TiSn2Pt2Se10 in C2/m by r2SCAN+D3(BJ) -> formation enthalpy -0.60 eV per atom
monoclinic Zr6NbMoC8 in C2/m, neutral point defect Nb_Zr (site 3 of 3), cell size N_atoms = 48 by HSE03 -> electronic DOS in a window of about ±0.4 eV centered on the Fermi energy 0.202 states/eV per atom
YNiSiN, (100)-oriented slab, thickness ≈ 7 Å, indices referred to the ordered cell, Co substituted for the outermost Ni by GGA-PBEsol -> electronic DOS in a window of about ±0.2 eV centered on the Fermi energy 0.432 states/eV per atom
monoclinic Sn2Nb2O7 in C2/m, point defect Ga_Sn, 12.5% Ga-doped by HSE -> a-axis length 7.968 Å, b-axis lattice constant 7.931 Å, c 5.326 Å, average bond length at the dopant site (4 nearest neighbors) 2.045 Å, change in average atomic volume 5.028 %
rhombohedral La3ZnN(11-20) slab in R-3c, film thickness 7.0 Å by HSE -> WF 2.25 eV
rhombohedral GaP in R-3m by r²SCAN -> formation enthalpy -0.37 eV per atom [measured: GaP (sphalerite, F-43m): formation enthalpy -24.4 kcal/mol (298 K, dissociation pressure)]
orthorhombic Sr6IrRh in Amm2, neutral point defect V_Sr (site 2 of 4), 24-atom simulation cell, with respect to the elemental phases by HSE (remark: doubtful: it includes the strain energy of another functional's geometry) -> energy of formation 1.96 eV
monoclinic Ba2BiSb3O8 in Cm by rev-vdW-DF2 -> average volume per atom 20.4 Å³/atom